Simulation summary

vdW-DF2 gives Ni4Ru8V3Ti [I4/mmm] (remark: doubtful: it includes the strain energy of another functional's geometry) an energy of mixing from VRu2Ni and TiRu2Ni in the P4/mmm structure of -1.169 meV/atom.